First-principles data

Task: estimate the r2SCAN result for Ca2Y3Ni3Si7 (No. 38).
Answer: density 4.24 g/cm³, energy above competing phases 50 meV/atom, cohesive energy 4.97 eV/atom and states at Fermi level 0.35 per eV per atom

Q: What does r2SCAN+U linear response give for LiMnPd2O4 (No. 66) (transition: Néel)?
A: The mean-field Néel temperature by linear response is 127 K, the Curie-Weiss temperature by linear response is -162 K, the magnon bandwidth by linear response is 19 meV and the magnon speed by linear response is 15.5 km/s.

Q: What does r2SCAN+rVV10 give for Tl3SbTeSe2 (No. 8)?
A: The density is 7.52 g/cm³, the energy above competing phases is 30 meV/atom and the cohesive energy is 2.89 eV/atom.

Q: What does r2SCAN give for ordered Na0.5Li0.5CaF3 (No. 146)?
A: The computed band gap is 7.82 eV.